bare Cu(100), ordered monolayer of the thiol C18H38S (R-SH → RS* + ½ H2, R = octadecyl), 3.94 molecules per nm², 1 per cell / BEEF-vdW on rev-vdW-DF2 geometries (remark: this kind of calculation missed its lab check; without the metal adatoms that real thiolates bind; such changes were mostly too negative) / work function change upon coating -1.37 eV
bare α-Al2O3(0001), ordered monolayer of the thiol C8H18S (R-SH → RS* + H*, R = octyl, H* on a surface anion), 3.41 molecules per nm², 2 per cell / optB88-vdW on rev-vdW-DF2 geometries (remark: this kind of calculation missed its lab check; such changes were mostly too negative) / work function shift ΔΦ on coating (vacuum-level step, excluding band bending) 1.00 eV
HfO2(-111) (monoclinic, clean surface), ordered monolayer of the phosphonic acid C11H25O4P (R-PO(OH)2 → RPO3H* + H*, R = 11-hydroxyundecyl, H* on a surface anion), molecules packed at 2.29 per nm², 1 to a cell / r2SCAN+rVV10 on rev-vdW-DF2 geometries (remark: this kind of calculation missed its lab check; such changes were mostly too negative; protons moved, so the layer isn't quite the equation's product) / work function shift ΔΦ on coating (vacuum-level step, excluding band bending) -1.30 eV